At the r²SCAN level, CSi3 (P3m1) (pressurized to 10 GPa) shows an in-plane ρλ product of 16.28 10⁻¹⁶ Ω m² and a (ρλ)_c of 33.89 10⁻¹⁶ Ω m².
At the GGA-PBEsol level, Y3ZnAl2 (P4/mmm) shows an in-plane ρλ product of 19.59 10⁻¹⁶ Ω m², a (ρλ)_c of 27.91 10⁻¹⁶ Ω m², a ν_VRH of 0.250, a longitudinal acoustic velocity (polycrystalline average) of 5.069 km/s, a polycrystalline shear wave velocity of 2.926 km/s and a Debye temperature from elastic constants of 343.1 K.
According to r²SCAN, InGa2Al (R-3m) has an in-plane ρλ product of 6.575 10⁻¹⁶ Ω m² and a (ρλ)_c of 6.385 10⁻¹⁶ Ω m².
At the GGA-PBEsol level, TaRu2Al3 (P4mm) shows an in-plane ρλ product of 18.19 10⁻¹⁶ Ω m², a (ρλ)_c of 39.53 10⁻¹⁶ Ω m², a ν_VRH of 0.262, a longitudinal acoustic velocity (polycrystalline average) of 6.147 km/s, a polycrystalline shear wave velocity of 3.493 km/s and a Debye temperature from elastic constants of 476.4 K.
At the r2SCAN+rVV10 level, fluorite-type cobalt disilicide (ε_biax = -1% in the (111) plane) shows an in-plane ρλ product of 9.152 10⁻¹⁶ Ω m², a (ρλ)_c of 9.416 10⁻¹⁶ Ω m², a strain energy E_s of 2.905 meV/atom and a mean biaxial stress (tension positive) of -3.762 GPa.
According to SG4, CuW (P4/mmm) (lattice fixed to that of WIr) has an in-plane ρλ product of 7.136 10⁻¹⁶ Ω m² and a (ρλ)_c of 10.74 10⁻¹⁶ Ω m².
According to BLYP, ordered Ba0.5Sr0.5 (P-6m2) has an in-plane ρλ product of 41.71 10⁻¹⁶ Ω m² and a (ρλ)_c of 36.28 10⁻¹⁶ Ω m².
At the GGA-PBEsol level, AuBaZn2 (R3m) (lattice fixed to that of BaCuZn2) shows an in-plane ρλ product of 10.67 10⁻¹⁶ Ω m² and a (ρλ)_c of 28.70 10⁻¹⁶ Ω m².